Simulation summary

| Compound | Symmetry | System | Functional | Remark | Surface energy [J/m2] |
|---|---|---|---|---|---|
| RuTi2 | Cmcm, no. 63 | (010) slab, film 6.6 angstroms in thickness | PET-OMAD-S (machine-learned potential) | - | 2.36 |
| Mg2Zn3SSe4 | Cm | (010) surface, 4.0 Å film | GGA-PBEsol | - | 0.38 |
| MnP-type PdGe | Pnma | (110) surface, 9.1 Å film | HSE | doubtful: it includes the strain energy of another functional's geometry | 1.24 |
| Cu2InAlSe4 | I-42m | (100) surface, 5.7 Å film | vdW-DF2 | doubtful: it includes the strain energy of another functional's geometry | 0.44 |
| MnP-type PtSi | - | (001) slab, film 11.8 angstroms in thickness | GGA-PBEsol | - | 1.72 |
| AlAu2BaGa | I-4m2, no. 119 | (100) slab, film 4.5 angstroms in thickness | WC | doubtful: it includes the strain energy of another functional's geometry | 0.98 |
| Fe2Ni7 | P-31m | (0001) surface, 18.1 Å film | r2SCAN+rVV10 | doubtful: it includes the strain energy of another functional's geometry | 2.33 |
| Cu2Hf2Pd | P4/mbm, no. 127 | (100) slab, film 6.8 angstroms in thickness | SevenNet-0 (machine-learned potential) | - | 1.74 |
| HgSe4SiTl2 | I-42m, no. 121 | (100) slab, film 11.9 angstroms in thickness | GGA-PBEsol | - | 0.17 |
| Pd4RuTi3 | P4/mmm, no. 123 | (110) slab, film 6.7 angstroms in thickness | r²SCAN | - | 1.88 |
| Y4PtZn2Al | R-3m | (11-20) surface, 5.0 Å film | DFT-LDA | doubtful: it includes the strain energy of another functional's geometry | 1.40 |
| AlN2W | P3m1, no. 156 | (11-20) slab, film 6.0 angstroms in thickness | HSE | doubtful: it includes the strain energy of another functional's geometry | 1.64 |
| Cu4Pt | I4/m, no. 87 | (001) slab, film 7.4 angstroms in thickness | r2SCAN+SOC | - | 1.80 |
| AgBiSe3Sr | P21/m, no. 11 | (010) slab, film 6.3 angstroms in thickness | PET-MAD-S 1.6 (machine-learned potential) | - | 0.63 |
| Cu2Se3Si | Imm2, no. 44 | (010) slab, film 11.5 angstroms in thickness | HISS | doubtful: it includes the strain energy of another functional's geometry | 0.25 |
| Bi2F2OS | Pmc21, no. 26 | (110) slab, film 3.4 angstroms in thickness | r²SCAN | - | 0.37 |
| CHfNTi | P4/mmm, no. 123 | (110) slab, film 8.8 angstroms in thickness | r²SCAN | - | 1.61 |
| AgY4Zn | P4/mmm, no. 123 | (110) slab, film 7.5 angstroms in thickness | WC | doubtful: it includes the strain energy of another functional's geometry | 1.01 |
| O3Sr | Aea2, no. 41 | (100) slab, film 8.8 angstroms in thickness | MACE-MPA-0+D3(BJ) (machine-learned potential) | - | 0.58 |
| Zr2N | I41/amd | (001) surface, 11.9 Å film | PET-OMat-S (machine-learned potential) | - | 1.59 |
| TaTiW2 | Imm2, no. 44 | (010) slab, film 4.5 angstroms in thickness | r2SCAN+rVV10 | doubtful: it includes the strain energy of another functional's geometry | 3.08 |
| ordered Mg0.5Zn0.5Te | I-42d, no. 122 | (110) slab, film 11.1 angstroms in thickness | PET-OMat-S (machine-learned potential) | - | 0.27 |
| Ag2GeHgS3Te | Cm, no. 8 | (010) slab, film 8.0 angstroms in thickness | HSE | - | 0.19 |
| Ni3Ge | I4/mmm | (100) surface, 7.2 Å film | r²SCAN | - | 2.04 |